crystal & case & functional & remark & result \\
\hline
Ti(OEt)4 adsorbed on α-cristobalite SiO2(101) with 4.9 single silanols per nm² & associative (non-dissociative) adsorption at 0.61 nm⁻² & r2SCAN+rVV10 & - & min. d(Ti–O), adsorbate Ti to surface O 2.43 Å; length of the shortest O-H···O H-bond, measured from the surface H atom to the acceptor 1.66 Å; largest change in titanium-oxygen bond length on adsorption 0.088 Å; largest change in carbon-oxygen bond length on adsorption 0.026 Å \\
Ti(OMe)4 adsorbed on hydroxylated α-Al2O3(0001), with 15.3 bridging OH per nm² & coverage 0.73 per nm², intact & r2SCAN+rVV10 & - & min. d(Ti–O), adsorbate Ti to surface O 2.24 Å; length of the shortest O-H···O H-bond, measured from the surface H atom to the acceptor 1.74 Å; largest change in titanium-oxygen bond length on adsorption 0.069 Å; largest change in carbon-oxygen bond length on adsorption 0.010 Å \\
TiI4 on a (2×2)-O overlayer at hcp hollows on Ru(0001), θ_O = 1/4 ML & adsorbed without dissociation, 0.99/nm² & rev-vdW-DF2 & partly dissociated, with a bond stretched by over 18%; at best metastable, as a reacted form is lower in r2SCAN+rVV10; a bond of the surface opens & min. d(Ti–O), adsorbate Ti to surface O 1.79 Å \\